LiCo3C [Pm-3m] was studied in GGA-PBEsol, where its net moment equals 0.41 μB/atom.